Calculated properties

Ti<sub>2</sub>Cr<sub>3</sub>Si in P6<sub>3</sub>/mmc, #194 | r²SCAN | intermediate-to-maximum principal plasma frequency ratio 1 | total solar absorptance of a smooth, flat surface 37 % | visible light transmission (VLT) at 200 nm film thickness 0.00 % | −Re(ε)/Im(ε) at a wavelength of 555 nm 0.13 | reflectivity at 555 nm 63 % | difference in %R between polarizations (λ = 555 nm) 0 points
B1 tantalum monocarbide | r²SCAN | intermediate-to-maximum principal plasma frequency ratio 1 | total solar absorptance of a smooth, flat surface 30 % | visible light transmission (VLT) at 10 nm film thickness 46 % | −Re(ε)/Im(ε) at a wavelength of 633 nm 1.04 | reflectivity at 633 nm 68 % | difference in %R between polarizations (λ = 633 nm) 0 points
ThAsSe in P4/nmm, #129 | r²SCAN | intermediate-to-maximum principal plasma frequency ratio 1 | total solar absorptance of a smooth, flat surface 53 % | visible light transmission (VLT) at 200 nm film thickness 2 % | −Re(ε)/Im(ε) at a wavelength of 555 nm 0.00 | reflectivity at 555 nm 25 % | difference in %R between polarizations (λ = 555 nm) 15 points
Pd<sub>3</sub>Se<sub>2</sub> in R32, #155 | r²SCAN+rVV10 | intermediate-to-maximum principal plasma frequency ratio 0.98 | total solar absorptance of a smooth, flat surface 39 % | visible light transmission (VLT) at 10 nm film thickness 30 % | −Re(ε)/Im(ε) at a wavelength of 633 nm 0.31 | reflectivity at 633 nm 57 % | difference in %R between polarizations (λ = 633 nm) 14 points
FeB in Cmcm | r²SCAN | intermediate-to-maximum principal plasma frequency ratio 0.84 | total solar absorptance of a smooth, flat surface 43 % | −Re(ε)/Im(ε) at a wavelength of 1064 nm 0.42 | reflectivity at 1064 nm 66 % | difference in %R between polarizations (λ = 1064 nm) 13 points
D019 Mg<sub>3</sub>Sn | r²SCAN | intermediate-to-maximum principal plasma frequency ratio 0.85 | total solar absorptance of a smooth, flat surface 24 % | visible light transmission (VLT) at 200 nm film thickness 0.00 % | −Re(ε)/Im(ε) at a wavelength of 555 nm 0.90 | reflectivity at 555 nm 76 % | difference in %R between polarizations (λ = 555 nm) 3 points
Zr5C4 in P-1 | r²SCAN | intermediate-to-maximum principal plasma frequency ratio 0.88 | total solar absorptance of a smooth, flat surface 53 % | visible light transmission (VLT) at 10 nm film thickness 30 % | −Re(ε)/Im(ε) at a wavelength of 633 nm 0.00 | reflectivity at 633 nm 43 % | difference in %R between polarizations (λ = 633 nm) 3 points
Sc<sub>3</sub>RhSi<sub>3</sub> in Pnma, #62 | r²SCAN | intermediate-to-maximum principal plasma frequency ratio 0.93 | total solar absorptance of a smooth, flat surface 50 % | visible light transmission (VLT) at 200 nm film thickness 0.00 % | −Re(ε)/Im(ε) at a wavelength of 555 nm 0.00 | reflectivity at 555 nm 47 % | difference in %R between polarizations (λ = 555 nm) 7 points
FeCoSi<sub>2</sub> in P2<sub>1</sub>, #4 | r²SCAN (remark: only rough, in a semimetal) | intermediate-to-maximum principal plasma frequency ratio 0.96
Sc4GeS2 in Pnma | r²SCAN | intermediate-to-maximum principal plasma frequency ratio 0.55 | total solar absorptance of a smooth, flat surface 52 % | visible light transmission (VLT) at 10 nm film thickness 39 % | −Re(ε)/Im(ε) at a wavelength of 633 nm 0.00 | reflectivity at 633 nm 36 % | difference in %R between polarizations (λ = 633 nm) 4 points
Y<sub>3</sub>Zr<sub>2</sub>N<sub>4</sub> in P-3m1, #164 | r²SCAN | intermediate-to-maximum principal plasma frequency ratio 1 | total solar absorptance of a smooth, flat surface 44 % | visible light transmission (VLT) at 10 nm film thickness 48 % | −Re(ε)/Im(ε) at a wavelength of 633 nm 0.45 | reflectivity at 633 nm 55 % | difference in %R between polarizations (λ = 633 nm) 3 points
Ni<sub>5</sub>Zn<sub>2</sub>Sb in I4/mmm, #139 | r²SCAN | intermediate-to-maximum principal plasma frequency ratio 0.85 | total solar absorptance of a smooth, flat surface 39 % | visible light transmission (VLT) at 10 nm film thickness 32 % | −Re(ε)/Im(ε) at a wavelength of 633 nm 0.50 | reflectivity at 633 nm 62 % | difference in %R between polarizations (λ = 633 nm) 8 points
Zr<sub>5</sub>In<sub>4</sub>Al in P4/mmm, #123 | r²SCAN | intermediate-to-maximum principal plasma frequency ratio 1 | total solar absorptance of a smooth, flat surface 47 % | visible light transmission (VLT) at 10 nm film thickness 29 % | −Re(ε)/Im(ε) at a wavelength of 633 nm 0.00 | reflectivity at 633 nm 48 % | difference in %R between polarizations (λ = 633 nm) 1 points
RhCuGa<sub>2</sub> in Fm-3m, #225 | r²SCAN | intermediate-to-maximum principal plasma frequency ratio 1 | total solar absorptance of a smooth, flat surface 34 % | visible light transmission (VLT) at 10 nm film thickness 42 % | −Re(ε)/Im(ε) at a wavelength of 633 nm 0.03 | reflectivity at 633 nm 37 % | difference in %R between polarizations (λ = 633 nm) 0 points
LaCu6Ag6 in Immm | r²SCAN | intermediate-to-maximum principal plasma frequency ratio 0.97 | total solar absorptance of a smooth, flat surface 27 % | visible light transmission (VLT) at 10 nm film thickness 39 % | −Re(ε)/Im(ε) at a wavelength of 633 nm 1.32 | reflectivity at 633 nm 75 % | difference in %R between polarizations (λ = 633 nm) 10 points
Fe<sub>3</sub>Co in P4/mmm, #123 | r²SCAN | intermediate-to-maximum principal plasma frequency ratio 0.95 | total solar absorptance of a smooth, flat surface 38 % | visible light transmission (VLT) at 10 nm film thickness 24 % | −Re(ε)/Im(ε) at a wavelength of 633 nm 0.04 | reflectivity at 633 nm 53 % | difference in %R between polarizations (λ = 633 nm) 2 points